{"formula": "C2 Nb4 Si1", "sg": "Cmcm", "xc": "r2SCAN meta-GGA", "absorption of a small sphere in water (400 to 700 nm) [μm²/μm³]": 13, "absorption of a small sphere in water (700 to 1350 nm) [μm²/μm³]": 4.1}
{"formula": "Ga1 Ir1 Pt1 Zn1", "sg": "F4̄3m", "xc": "r2SCAN meta-GGA", "absorption of a small sphere in water (400 to 700 nm) [μm²/μm³]": 20, "absorption of a small sphere in water (700 to 1350 nm) [μm²/μm³]": 6.7}
{"formula": "Ga3 Pd2 Rh1 Sc3", "sg": "P6̄2m", "xc": "r2SCAN meta-GGA", "absorption of a small sphere in water (400 to 700 nm) [μm²/μm³]": 14, "absorption of a small sphere in water (700 to 1350 nm) [μm²/μm³]": 5.8}
{"formula": "Ba1 Mg2 Pb2", "sg": "P4/nmm", "xc": "r2SCAN meta-GGA", "absorption of a small sphere in water (400 to 700 nm) [μm²/μm³]": 11, "absorption of a small sphere in water (700 to 1350 nm) [μm²/μm³]": 8.1}